1. tetragonal ZrCrB (zirconium chromium boride) (P4/nmm), neutral interstitial boron (B_i), 24-atom cell, from the pure elements: OFR2 defect formation energy 1.11 eV
2. Ni2Ru2Co4Si3Ge (Pm): PET-OMat-S (machine-learned potential) shear modulus (Hill average) 82.48 GPa, Young's modulus (Hill average) 218.2 GPa, highest zone-centre vibration of the computed cell 419.3 cm⁻¹, energy of mixing from Ru4Co4Si3Ge and Ni4Co4Si3Ge in the Pm structure 0.495 meV/atom, Poisson's ratio (Hill average) 0.323, longitudinal speed of sound in a polycrystal 6.119 km/s
3. CsCl-type VRu, strontium-for-vanadium substitution (Sr_V), 1 in 16: HSE06 density of states within about 0.4 eV of the Fermi level 0.873 states/eV per atom
4. orthorhombic SrPtH4 (strontium platinum hydride) (Immm), (001) slab, 10.5 Å film: r²SCAN electron affinity 3.93 eV
5. triclinic BiTeSeCl4 (P-1): r2SCAN+D3(BJ) energy of mixing from BiTe2Cl4 and BiSe2Cl4 in the P-1 structure -21.89 meV/atom
6. orthorhombic CoNi3Ge2Si2 (Amm2), platinum-for-cobalt substitution (Pt_Co), 1 in 4: r²SCAN lattice constant a 3.266 Å, lattice constant b 6.335 Å, lattice constant c 9.486 Å, mean distance from the doped site to its 6 nearest neighbours 2.505 Å, change in volume per atom 2.028 %
7. Ca3SeC3 (P-6m2), (11-20) surface, 10.1 Å film: r2SCAN+D3(BJ)-ATM surface energy 1.07 J/m²
8. orthorhombic intermetallic Co3Ni5 (Cmmm): optB88-vdW (remark: doubtful: it includes the strain energy of another functional's geometry) energy of formation 0.01 eV per atom
9. monoclinic HfTi2SnS8 (hafnium titanium tin sulfide) (P2/m), neutral interstitial hafnium (Hf_i), 24-atom cell, from the pure elements: HSE06+D3(BJ) (remark: doubtful: it includes the strain energy of another functional's geometry) defect formation energy -3.02 eV
10. tetragonal intermetallic LaCuGa6 (P4/mmm): BEEF-vdW density of states within about 0.4 eV of the Fermi level 0.281 states/eV per atom
11. monoclinic NbW3S3Se5 (Cm), neutral selenium vacancy defect (Vac_Se) (site 5 of 5), 24-atom cell: HSE06+D3(BJ) density of states within about 0.4 eV of the Fermi level 0.119 states/eV per atom
12. tetragonal Zr2N2O (101) (I4/mmm), 7.5 Å film: GAM ionization potential 4.89 eV
13. hexagonal intermetallic MnCuGa (10-10) (P-62m), 14.1 Å film: vdW-DF-cx work function 4.29 eV
14. MgCdZn2Te4 (Amm2), Ga substituting for Zn, 1 in 8: LDA (remark: doubtful: it includes the strain energy of another functional's geometry) substitution energy 0.97 eV
15. hexagonal WCoGe (tungsten cobalt germanide) (P-62m), (10-10) slab, 10.4 Å film: HSE06 (remark: doubtful: the cells may differ in a second way, such as a distortion that only some of them made, so their differences needn't come from the stated change) work function 4.28 eV
16. ordered Ba0.5Sr0.5CuSi, film with its surfaces parallel to the (11-20) planes, about 8 Å thick, with La for the outermost Ba: HSEsol+SOC theoretical band gap 0.00 eV
17. Co2Pt4CuAl (Cm), (010) surface, 6.8 Å film: r²SCAN work function 4.75 eV
18. intermetallic MnFe2Al3, film with its surfaces parallel to the (101) planes, about 8 Å thick ({310} on the underlying cubic axes): GGA-PBEsol (remark: doubtful) spin polarisation near the Fermi level -46.14 %
19. rhombohedral Ti2PS2 (R-3m), vanadium-for-titanium substitution, 1 in 14: HSE06+D3(BJ) density of states within about 0.4 eV of the Fermi level 0.289 states/eV per atom, spin polarisation near the Fermi level -1.70 %, net spin moment of the cell 2.833 μB, largest spin moment on one atom 2.083 μB
20. AuCu5Sn6 (R-3), (11-20) surface, 3.6 Å film: GGA-PBEsol density of states within about 0.2 eV of the Fermi level 0.586 states/eV per atom
21. ZrRhAl5 (P4/mmm), Zn substituting for Al (12-fold site), 5% Zn: r²SCAN density of states within about 0.4 eV of the Fermi level 0.258 states/eV per atom
22. cubic Rb2CoF6 (rubidium cobalt fluoride) (Fm-3m): HSE06 (remark: doubtful: the run may have ended in a false, metastable or unconverged electronic or spin state) net moment 0.11 μB per atom
23. Ag2HgSnS2Te2 (C2), P substituting for S, 1 in 8: r²SCAN lattice constant a 13.83 Å, lattice constant b 6.048 Å, lattice constant c 6.074 Å, mean distance from the doped site to its 4 nearest neighbours 2.447 Å, change in volume per atom -0.307 %
24. trirutile Ta2VO6, rhenium-for-tantalum substitution (Re_Ta), 1 in 8: r²SCAN (remark: not the ground state; doubtful: the run may have ended in a false, metastable or unconverged electronic or spin state) substitution energy 5.08 eV